First-principles data

HSE06 predicts that a slab cut parallel to the (010) plane of InSn5 (~14 Å thick ({110} of the parent tetragonal lattice), outermost Sn replaced by Pb) has a computed bandgap of 0.0 eV.

r2SCAN predicts that the (010) facet of FeNb8 [No. 69] (19.4 Å thick) has a computed bandgap of 0.0 eV.

HSE06 gives the (001) surface of TiAl12 [Im-3] (3.8 Å film) a computed bandgap of 0.0 eV.

MS-B86bl predicts that AlIn2PdPt2Zr3 [No. 38] has a D(E) averaged from about 0.4 eV below to about 0.4 eV above EF of 0.385 states/eV per atom.

HSE06 gives the Va_Rb^{0} defect in Cl5NbRb2Se [No. 107] (36-atom simulation cell, with respect to the elemental phases) (remark: doubtful: it includes the strain energy of another functional's geometry) a defect formation enthalpy ΔHf of 5.1 eV.

PBEsol+DMFT predicts that the (110) surface of Mn2ZnGa [Fm-3m] (8.3 Å film) has a computed bandgap of 0.0 eV.

HSE06 predicts that Au substituting for Ag in LaAg3Al2 [P6/mmm] (16.7% Au) has a D(E) averaged from about 0.4 eV below to about 0.4 eV above EF of 0.422 states/eV per atom.

r2SCAN gives the (11-20) surface of Rh2Zn4GeSi [P-6m2] (8.1 Å film) a mean nearest-neighbour (NN) spacing of 2.436 Å, a film thickness (nucleus to nucleus) of 6.669 Å and a shortest interatomic contact of 2.237 Å.

PBEsol predicts that the Va_K^{0} defect in KO3Ru [No. 148] (70 atoms/cell) has a D(E) averaged from about 0.4 eV below to about 0.4 eV above EF of 0.543 states/eV per atom.

HSE06 gives a slab cut parallel to the (0001) plane of Ca3Mg4Y2 (ca. 10 Å thick, in the ordered crystal's own setting, outermost Ca sites occupied by Na) a computed bandgap of 0.0 eV.

MACE-MPA-0 (machine-learned potential) predicts that the (110) facet of MnTa4 [No. 87] (10.2 Å thick) has a surface energy per unit area of 2.4 J m⁻².

optPBE-vdW gives Hf2MoFe3 [R-3m] (remark: not the ground state) a D(E) averaged from about 0.4 eV below to about 0.4 eV above EF of 1.138 states/eV per atom, a spin polarization near the Fermi level of -8.14 % and a maximum spin magnetic moment on a single atom of 1.500 μB.

BEEF-vdW predicts that CaNi5Sc4 [No. 123] has a D(E) averaged from about 0.2 eV below to about 0.2 eV above EF of 0.624 states/eV per atom.

PBEsol gives the P_Te defect in CrPd5Te [No. 123] (1 out of 4) (remark: not the ground state) a ΔE_sub of -0.5 eV.

PBEsol gives the W_Al^{0} defect (next to 6 Al and 6 Ti) in Al2C2Ti3W [No. 156] (32 atoms/cell) a D(E) averaged from about 0.4 eV below to about 0.4 eV above EF of 0.490 states/eV per atom.

HSE06 gives CdCu2SSe3Si [No. 8] a ΔEf of -0.6 eV/atom.